Compound, Symmetry, Theory, Remark, Result
La2RhCuSb4, P-4m2, SCAN, doubtful: it includes the strain energy of another functional's geometry, formation energy -0.86 eV atom⁻¹
InGaS2, P-6m2, PBE+D3(BJ), -, CBM effective mass 0.17 m₀